Calculated properties

According to transition-state theory on rev-vdW-DF2//r2SCAN+rVV10 (no better than guessing on published processes), the initial uptake of RuO4 with no inhibitor on W(110) with a half monolayer of threefold-hollow O in a (2×1) cell, compared with amorphous SiO$_2$ at 4.1 OH nm⁻² (partial pressure of the precursor: 10 Pa) (remark: this method missed its lab check on sticking probabilities; first steps on ideal surfaces, not a film's selectivity; one patch of a glass that a learned potential made; the limits are for a further step that takes 1 s or no time; the slab has a lower form; this approach missed its lab check on selectivity; uptake on O-covered W may be too high) has a lower bound of the common logarithm of the ratio of the uptake rate on O-covered W to that on SiO$_2$ at 150 °C of 12.2, a lower bound of the common logarithm of the ratio of the uptake rate on O-covered W to that on SiO$_2$ at 250 °C of 10.7, a lower bound of the common logarithm of the ratio of the uptake rate on O-covered W to that on SiO$_2$ at 350 °C of 9.6, an upper-bound estimate of lg[R(O-covered W)/R(SiO$_2$)], T = 150 °C of 24.7, an upper-bound estimate of lg[R(O-covered W)/R(SiO$_2$)], T = 250 °C of 23.1 and an upper-bound estimate of lg[R(O-covered W)/R(SiO$_2$)], T = 350 °C of 21.9.